We ran RPBE on a lone Au ad-atom directly on NiAl(110), with no layer in between (no chemical reaction with the support) (remark: the same calculation in r2SCAN+rVV10 missed its lab check) and found that its energy released on adsorbing a free atom from vacuum (positive if exothermic) is 2.60 eV.

We ran r2SCAN on heavily Tl-doped 4H-SiC (P6_3mc) with 6.25% substitution on the C sublattice (3.0×10²¹ cm⁻³) (neutral dopant in a periodic supercell, hexagonal site with 4 Si neighbors, undoped r2SCAN lattice parameters, 3m site symmetry, without SOC) (remark: not checked against measurements; the structure may be peculiar to so small a cell; another form is close in energy, and other methods may prefer it; the conduction band edge is ill-defined) and found that its doping-induced shift of the lowest level of the split conduction band edge is -2.759 eV, its spectral weight carried by the lowest level arising from the conduction-band-edge splitting is 10 %, its change in energy on doping of the second-lowest level arising from the conduction band edge splitting is 0.014 eV, its Bloch spectral weight of the next-to-lowest level of the split CB edge is 13 %, its change in energy on doping of the third-lowest component of the split conduction band edge is 0.284 eV and its spectral weight of level 3 (third-lowest in energy) of the split conduction band edge is 35 %.

We ran HSE06 on a regular Si-Si bond near the Si4O5N2/Si(001) interface with an S atom added (0.1 angstroms inside the Si4O5N2 (amorphous) from interface 2) (remark: one site in one model; shallow levels aren't counted; the passivant doesn't stay bonded at the defect; includes a wider rearrangement of the stack) and found that its stable charge state throughout the Si band gap is 0.00 e.

We ran r2SCAN on an O atom (bonded to 3 In; 2.56 Å from the defect) at an O vacancy (charge +2; the missing O was bonded to 4 In; nearest metals In at 2.2 Å, In at 2.4 Å, In at 2.7 Å, In at 2.7 Å and In at 3.3 Å) in amorphous indium gallium oxide with an atomic In:Ga ratio of 3:1 (remark: not checked against measurements; a learned potential made the glass; includes a lasting rearrangement of the glass; without the cell's charged background, about 0.2 eV higher per unit of positive charge; with the core hole its sign may differ) and found that its initial-state O 1s binding energy relative to the average for oxygen in the defect-free film is -0.29 eV and its initial-state chemical shift of the O 1s XPS binding energy from the same atom's defect-free value is 0.17 eV.

We ran rev-vdW-DF2 on the reaction Co(Me-amd)2(g) + 21/10 (CH3)3CNH2(g) → Co(s) + 21/10 CH3C(CH2)NH2(g) + 14/5 CHCNH2(g) + 3/5 N2(g) + 9/2 CH4(g) (Me-amd: N,N'-dimethylacetamidinate) (remark: this method missed its lab check, putting depositions too far uphill) and found that its electronic contribution to the reaction energy is 5.99 eV, its reaction free energy ΔG(T = 200 °C, pi = 1 bar for each gas) is 0.27 eV, its reaction free energy ΔG(T = 300 °C, pi = 1 bar for each gas) is -0.79 eV and its reaction free energy ΔG(T = 400 °C, pi = 1 bar for each gas) is -1.85 eV.

When a C atom (in a molecule with no bond to the surface; bonded to H, C and N; one of 2 alike) of intact adsorbed 1,3-dimethylimidazol-2-ylidene on hydroxyl-terminated α-Al2O3(0001) at a bridging OH coverage of 15.3 nm⁻² (0.73 nm⁻² coverage) is calculated with HSE06 ΔSCF on r2SCAN+rVV10 geometries, the C 1s BE (vs. E_vac of the adsorbate-free surface, one-point calibration to experiment) is 290.70 eV.

We ran r2SCAN on the 10 O atoms (those within 4 Å of the defect) at an O vacancy (charge +2; the missing O was bonded to 4 Ga; nearest metals Ga at 2.1 Å, Ga at 2.3 Å, Ga at 2.4 Å, Ga at 2.7 Å and Ga at 3.1 Å) in amorphous indium gallium oxide with an atomic In:Ga ratio of 1:5 (remark: not checked against measurements; a learned potential made the glass; includes a lasting rearrangement of the glass; without the cell's charged background, about 0.2 eV higher per unit of positive charge) and found that its average initial-state O 1s core-level binding energy shift relative to the same atoms in the defect-free structure is 0.33 eV.

We ran rev-vdW-DF2//r2SCAN+rVV10 on the reaction CH3(g) + H* → CH4(g) (abstraction by a radical) at a surface Si atom on H-covered Si(111) (1.15 nm² cell) (remark: not checked against measurements) and found that its E_ads before reaction (negative = bound) is -0.11 eV, its energy of the separated products relative to the separated reactants is -1.32 eV, its energy of the adsorbed products relative to the separated reactants, before desorption is -1.41 eV and its desorption energy of the gas-phase product is 0.10 eV.

We ran rev-vdW-DF2 on adsorbed OC(O)CHCO on Rh(100) (remark: this method missed its lab check) and found that its formation energy relative to H2O(g), CH4(g) and H2(g) is 3.51 eV.

We ran PBEsol (partly with r2SCAN force constants) + T-matrix and Boltzmann transport on an iron substitutional on gallium (Fe_Ga) in corundum-type gallium(III) oxide (q = +2, S = 3/2, without phonon–carrier scattering, n_def = 1×10²⁰ cm⁻³) (remark: the same calculation in r2SCAN missed its lab check on dopants that give free carriers; the defect's scattering is probably a little low; leaves out scattering by the defect's spin or reorientation) and found that its average phonon-defect scattering rate at 1.5 THz is 1.7 ns⁻¹, its average phonon-defect scattering rate at 2 THz is 7.0 ns⁻¹, its average phonon-defect scattering rate at 3 THz is 91 ns⁻¹, its average phonon-defect scattering rate at 4 THz is 66 ns⁻¹, its average phonon-defect scattering rate at 6 THz is 90 ns⁻¹ and its average phonon-defect scattering rate at 8 THz is 110 ns⁻¹.

We ran r2SCAN on iridium diffusion by exchange with a vacancy in molybdenum phosphide (MoP) in P-6m2, no. 187 (on the Mo sublattice, in a pair with one Mo vacancy) (remark: not checked against measurements; a structure wasn't relaxed in its final electronic state; a saddle isn't fully relaxed; an upper bound; activation energies built on it missed their lab check) and found that its migration barrier within the (001) plane is 3.89 eV, its Em (3D), upper bound is 5.48 eV and its energy of the highest solute–vacancy exchange transition state above the lowest-energy solute–vacancy pair is 1.75 eV.

We ran r2SCAN with HSE06 band edges on Au on Y's site in YAl3N4 in Cm (an ordered alloy) (remark: such peaks were too low in GaN) and found that its luminescence peak if a centre of charge 0 captures an electron radiatively is 1.33 eV.